When an ordered monolayer of the sulfonic acid C18H38O3S (R-SO3H → RSO3* + ½ H2, R = octadecyl) on bare Cu(100) (3.94 molecules per nm², 1 per cell) is calculated with r2SCAN+rVV10 on rev-vdW-DF2 geometries (remark: this kind of calculation missed its lab check; such changes were mostly too negative), the ΔWF upon coating is 0.20 eV. When an ordered monolayer of the aminosilane C22H49NSi (O-H* + R-SiMe2(NMe2) → O-SiMe2R* + HNMe2, R = octadecyl) on hydroxylated α-Al2O3(0001), with 15.3 bridging OH per nm² (2.56 molecules per nm², 2 per cell) is calculated with rev-vdW-DF2 (remark: this kind of calculation missed its lab check; such changes were mostly too negative), the vacuum level shift ΔE<sub>vac</sub> on coating, excluding band bending is 0.36 eV.